HSE06 + one-dimensional multiphonon theory predicts that a Si-for-Hf substitution in monoclinic hafnium oxide (total spin moment of 0 μB in the 0 charge state and 1 μB in the -1 charge state, with a metastable structure in the 0 charge state) (remark: one vibration describes it poorly; from an extrapolated curve; such values missed their lab check badly, and real capture can be far faster) has a direct multiphonon-emission cross section for conduction-band electron capture at 300 K, q = 0 of 9.9e-20 cm², a direct multiphonon-emission cross section for conduction-band electron capture at 150 K, q = 0 of 7.4e-24 cm², a direct multiphonon-emission cross section for conduction-band electron capture at 450 K, q = 0 of 3.9e-18 cm², an electron capture coefficient Cn at 300 K by direct multiphonon capture, initial charge state 0 of 9.3e-13 cm³/s and an activation energy of the electron capture cross-section near 300 K, charge state 0 of 0.28 eV.